First-principles data

With PBEsol+DMFT, we obtain for W$_2$CoNiAl$_4$ (No. 99) a long-time d-shell moment in the paramagnet (maximum over sites) of 0.169 Bohr magnetons, a highest instantaneous on-site magnetic moment of the d electrons of 1.328 Bohr magnetons and a ratio of the quasiparticle effective mass to the band mass of 1.115.
Calculations on YRu$_3$AlSn (No. 187) with PBEsol+DMFT yield a long-time d-shell moment in the paramagnet (maximum over sites) of 0.282 Bohr magnetons, a highest instantaneous on-site magnetic moment of the d electrons of 1.516 Bohr magnetons and a ratio of the quasiparticle effective mass to the band mass of 1.341.
Calculations on LiZrRhGe (No. 216) with PBEsol+DMFT yield a long-time d-shell moment in the paramagnet (maximum over sites) of 0.041 Bohr magnetons and a highest instantaneous on-site magnetic moment of the d electrons of 1.205 Bohr magnetons.
With PBEsol+DMFT, we obtain for Co$_2$Ag$_2$Ni (No. 107) a long-time d-shell moment in the paramagnet (maximum over sites) of 1.178 Bohr magnetons, a highest instantaneous on-site magnetic moment of the d electrons of 1.723 Bohr magnetons and a ratio of the quasiparticle effective mass to the band mass of 3.315.
With PBEsol+DMFT, we obtain for FeNi$_8$Ag$_2$ (No. 12) a long-time d-shell moment in the paramagnet (maximum over sites) of 2.525 Bohr magnetons and a highest instantaneous on-site magnetic moment of the d electrons of 2.753 Bohr magnetons.
With PBEsol+DMFT, we obtain for NaCu2VS4 (P-42m) (+1.2% uniaxial strain along [110]) a long-time d-shell moment in the paramagnet (maximum over sites) of 0.067 Bohr magnetons and a highest instantaneous on-site magnetic moment of the d electrons of 1.699 Bohr magnetons.
Calculations on MgCu$_2$ZnO$_4$ (No. 25) (Pmm2-type order, 67% pairs of dissimilar atoms) with PBEsol+DMFT yield a long-time d-shell moment in the paramagnet (maximum over sites) of 0.927 Bohr magnetons and a highest instantaneous on-site magnetic moment of the d electrons of 0.967 Bohr magnetons.
With PBEsol+DMFT, we obtain for Co3FeSe4S4 (C2/m) a long-time d-shell moment in the paramagnet (maximum over sites) of 1.406 Bohr magnetons, a highest instantaneous on-site magnetic moment of the d electrons of 2.090 Bohr magnetons and a ratio of the quasiparticle effective mass to the band mass of 1.934.
With PBEsol+DMFT, we obtain for TlFeSe2 (C2/m) (-1% uniaxial strain along [010]) (remark: not the ground state) a long-time d-shell moment in the paramagnet (maximum over sites) of 0.999 Bohr magnetons, a highest instantaneous on-site magnetic moment of the d electrons of 2.068 Bohr magnetons and a ratio of the quasiparticle effective mass to the band mass of 2.002.
Calculations on Co2FeB2 (P4/mbm) (on the lattice of W2FeB2) with PBEsol+DMFT yield a long-time d-shell moment in the paramagnet (maximum over sites) of 2.248 Bohr magnetons and a highest instantaneous on-site magnetic moment of the d electrons of 2.578 Bohr magnetons.
With PBEsol+DMFT, we obtain for MnInGe (No. 107) (with the lattice vectors of MnAlGe) a long-time d-shell moment in the paramagnet (maximum over sites) of 0.211 Bohr magnetons and a highest instantaneous on-site magnetic moment of the d electrons of 1.850 Bohr magnetons.
Calculations on Ti$_2$FeIr$_2$CuGa$_2$ (No. 115) with PBEsol+DMFT yield a long-time d-shell moment in the paramagnet (maximum over sites) of 1.031 Bohr magnetons, a highest instantaneous on-site magnetic moment of the d electrons of 1.918 Bohr magnetons and a ratio of the quasiparticle effective mass to the band mass of 2.129.